DFT results

Fe$_{5}$Rh intermetallic [Cmmm, orthorhombic] was studied in r²SCAN, where its width of hyperbolic range equals 0.00 eV and its mean interband ε2 from 800 to 2500 nm equals 42.
La$_{3}$Pd$_{3}$Ge$_{8}$ (lanthanum palladium germanide) [C2/m, monoclinic] was studied in r²SCAN, where its width of hyperbolic range equals 0.00 eV and its mean interband ε2 from 800 to 2500 nm equals 38.
Within r²SCAN, LaCu$_{3}$Ga$_{2}$ intermetallic [P6$_{3}$/mmc, hexagonal] is found to have a width of hyperbolic range of 0.00 eV and a mean interband ε2 from 800 to 2500 nm of 33.
CaPtAl5 [P4/mmm] was studied in r²SCAN, where its width of hyperbolic range equals 0.00 eV and its mean interband ε2 from 800 to 2500 nm equals 24.